DFT results

crystal; symmetry; system; method; remark; result
orthorhombic SrCa2WN4; Pmn2_1; potassium on the strontium site, on 1 of 4 sublattice sites; BLYP; -; "net spin magnetic moment per cell 0.994 μ_B; largest single-site spin moment (m_max) 0.141 μ_B"
rhombohedral InAl4AsSb4; R3m; neutral aluminum antisite on the arsenic site, 70-atom simulation cell; DFT-LDA; doubtful: the moment doesn't fit the electron count, so bands are partly filled on this k-mesh; "net spin magnetic moment per cell 0.816 μ_B; largest single-site spin moment (m_max) 0.188 μ_B"
vanadium dioxide(R); -; tungsten on the vanadium site, 12.5% W doping; HSEsol; -; "net spin magnetic moment per cell 9 μ_B; largest single-site spin moment (m_max) 1.606 μ_B"
orthorhombic Ca2AsH; Cmcm; neutral vacant arsenic site, 32-atom simulation cell; r²SCAN; -; "net spin magnetic moment per cell 1 μ_B; largest single-site spin moment (m_max) 0.046 μ_B"
CaGe2O5; P-1; Mn substituting for Ge (site 3 of 3), 1 in 8; r²SCAN; -; "net spin magnetic moment per cell 3 μ_B; largest single-site spin moment (m_max) 2.423 μ_B"
CsScCdCl6; P312; neutral Cl vacancy, 27-atom cell; HSE; -; net spin magnetic moment per cell 1 μ_B
orthorhombic Ag3PSe4; Pmn2_1; iron on the phosphorus site, on 1 of 4 sublattice sites; r²SCAN; -; "net spin magnetic moment per cell 3.018 μ_B; largest single-site spin moment (m_max) 3.112 μ_B"
Na2PdO3; C2/m; neutral Li interstitial, 36-atom cell; DFT-LDA; -; "net spin magnetic moment per cell 0.999 μ_B; largest single-site spin moment (m_max) 0.487 μ_B"
tetragonal SrTiO3; I4/mcm; N substituting for O (6-fold site), 4.17% N; LAK; -; "net spin magnetic moment per cell 1 μ_B; largest single-site spin moment (m_max) 0.480 μ_B"
B-vanadium pentoxide; C2/c; molybdenum on the vanadium site, on 1 of 12 sublattice sites; GGA-PBEsol; doubtful; "net spin magnetic moment per cell 0.210 μ_B; largest single-site spin moment (m_max) 0.025 μ_B"
trigonal K2SO3 (potassium sulfite); P-3m1; nitrogen on the oxygen site, on 1 of 18 sublattice sites; r²SCAN; -; "net spin magnetic moment per cell 1 μ_B; largest single-site spin moment (m_max) 0.281 μ_B"
trigonal Cd2HgS3; P3m1; neutral vacant cadmium site (site 2 of 2), 24-atom simulation cell; LAK; doubtful: the moment doesn't fit the electron count, so bands are partly filled on this k-mesh; "net spin magnetic moment per cell 1.444 μ_B; largest single-site spin moment (m_max) 0.210 μ_B"